First-principles data

hybrid DFT (HSE06) gives Ba₂TlSbO₆ (Fm-3m) an average volume per atom of 14.8 A^3/atom.

hybrid DFT (HSE06) predicts that LaZnGe (P6₃/mmc) has an average volume per atom of 23.3 A^3/atom.

DFT-PBEsol gives HfCoSi (Pnma) an average volume per atom of 14.0 A^3/atom.

DFT (r2SCAN) predicts that Pd₃Te₈ (R-3) (under 4 GPa pressure) has an average volume per atom of 24.3 A^3/atom.

DFT (r2SCAN) gives AgLi₂IrH₆ (P-3m1) (ε_biax = +1% in the (0001) plane) an average volume per atom of 10.9 A^3/atom.

DFT (r2SCAN) gives Au₈Ag₃ (C2/m) (ε_biax = +3% in the (001) plane) an average volume per atom of 17.7 A^3/atom.

DFT (r2SCAN) gives AgSbSe (Pnma) (uniaxially strained by -1.6% along [001]) an average volume per atom of 29.4 A^3/atom.

r2SCAN+D3(BJ) gives SnGe₂SSe₅ (Cm) (ε_biax = +2.4% in the (001) plane) an average volume per atom of 24.3 A^3/atom.